Q: What does r2SCAN+D3(BJ) give for C6H4F8N2O6 (P-1) (at 2 GPa) (remark: doubtful)?
A: The hole effective mass m<sub>h</sub>* harmonically averaged over directions is 4.005 m0.

Task: estimate the r2SCAN+D3(BJ) result for C<sub>4</sub>H<sub>8</sub>N<sub>10</sub>O<sub>8</sub> (P-1) (remark: doubtful).
Answer: hole effective mass m<sub>h</sub>* harmonically averaged over directions 6.717 m0

Q: What does AM05 give for BiPbAsO<sub>5</sub> (P-1) (remark: doubtful)?
A: The hole effective mass m<sub>h</sub>* harmonically averaged over directions is 1.534 m0.

Task: estimate the r2SCAN+D3(BJ) result for Mg2AgH5 (Cmcm).
Answer: hole effective mass m<sub>h</sub>* harmonically averaged over directions 0.503 m0

Task: estimate the vdW-DF-C09 result for ordered GaTe<sub>0.25</sub>Se<sub>0.75</sub> (Cm) (under uniaxial strain of +2.4% in the [010] direction, other dimensions fixed) (remark: doubtful: the differences between the cells may be largely numerical noise or rounding).
Answer: hole effective mass m<sub>h</sub>* harmonically averaged over directions 0.231 m0

Q: What does DFT (PBEsol) give for AuRbC<sub>2</sub> (P4<sub>2</sub>/mmc) (remark: doubtful)?
A: The hole effective mass m<sub>h</sub>* harmonically averaged over directions is 0.677 m0.

Q: What does DFT (PBEsol) give for Cd2InSbO6 (R3)?
A: The hole effective mass m<sub>h</sub>* harmonically averaged over directions is 2.271 m0.

Task: estimate the hybrid DFT (HSE06) result for PdBaS<sub>2</sub> (Cmcm) (-2% biaxial strain parallel to (001)) (remark: doubtful).
Answer: hole effective mass m<sub>h</sub>* harmonically averaged over directions 1.619 m0

Q: What does optPBE-vdW give for RuBi<sub>2</sub>TiO<sub>6</sub> (R3) (remark: doubtful)?
A: The hole effective mass m<sub>h</sub>* harmonically averaged over directions is 2.046 m0.

Q: What does TASK give for AuAgRb<sub>2</sub>Cs<sub>2</sub>P<sub>2</sub> (C2) (sheared by +3.6% between the [010] and [100] axes)?
A: The hole effective mass m<sub>h</sub>* harmonically averaged over directions is 1.820 m0.

Task: estimate the DFT (r2SCAN) result for ScCuTe<sub>2</sub> (I-42d) (remark: doubtful).
Answer: hole effective mass m<sub>h</sub>* harmonically averaged over directions 1.951 m0

Q: What does r2SCAN+D3(BJ) give for Cu2ZnCdGa2S6 (P1) (+1.2% biaxial strain in the (001) plane)?
A: The hole effective mass m<sub>h</sub>* harmonically averaged over directions is 0.488 m0, the strain energy per atom is 2.746 meV atom⁻¹ and the average in-plane normal stress (+ tensile, − compressive) is 1.857 GPa.

Q: What does rev-vdW-DF2 give for Pb2Sn6Se7S (Cm)?
A: The hole effective mass m<sub>h</sub>* harmonically averaged over directions is 0.127 m0.

Q: What does DFT (r2SCAN) give for scheelite-type lead tungstate (uniaxial strain ε = -0.5% along [001])?
A: The hole effective mass m<sub>h</sub>* harmonically averaged over directions is 1.410 m0, the strain energy per atom is 0.121 meV atom⁻¹ and the longitudinal stress in uniaxial tension (+) or compression (−) is -0.344 GPa.

Q: What does DFT (PBEsol) give for C2H8Cl2N4O2Zn (P-1) (remark: doubtful)?
A: The hole effective mass m<sub>h</sub>* harmonically averaged over directions is 5.303 m0.

Task: estimate the hybrid DFT (HSE06) result for CuNa<sub>2</sub>Cl<sub>3</sub> (I4/mmm) (remark: doubtful).
Answer: hole effective mass m<sub>h</sub>* harmonically averaged over directions 1.253 m0

Task: estimate the WC result for YAl3O6 (R-3).
Answer: hole effective mass m<sub>h</sub>* harmonically averaged over directions 1.351 m0

Task: estimate the DFT (r2SCAN) result for BiInCs<sub>2</sub>I<sub>6</sub> (R3) (remark: doubtful).
Answer: hole effective mass m<sub>h</sub>* harmonically averaged over directions 0.094 m0

Task: estimate the mBJ result for RbAsS3 (Immm, no. 71).
Answer: hole effective mass m<sub>h</sub>* harmonically averaged over directions 1.569 m0

Task: estimate the AM05 result for ordered In<sub>0.5</sub>Ga<sub>0.5</sub>P (P3m1) (-1.5% biaxial strain parallel to (0001)).
Answer: hole effective mass m<sub>h</sub>* harmonically averaged over directions 0.213 m0

Q: What does AM05 give for BaNiF<sub>6</sub> (barium hexafluoronickelate(IV)) (R-3m)?
A: The hole effective mass m<sub>h</sub>* harmonically averaged over directions is 5.001 m0.

Task: estimate the vdW-DF result for Sn<sub>2</sub>HfSSe<sub>5</sub> (P3m1).
Answer: hole effective mass m<sub>h</sub>* harmonically averaged over directions 0.557 m0

Task: estimate the rMS-RPBEl result for Ac<sub>2</sub>SiI<sub>2</sub> (P-3m1).
Answer: hole effective mass m<sub>h</sub>* harmonically averaged over directions 0.514 m0

Q: What does DFT (PBEsol) give for Cd<sub>4</sub>MgSSe<sub>4</sub> (R3m)?
A: The hole effective mass m<sub>h</sub>* harmonically averaged over directions is 0.245 m0.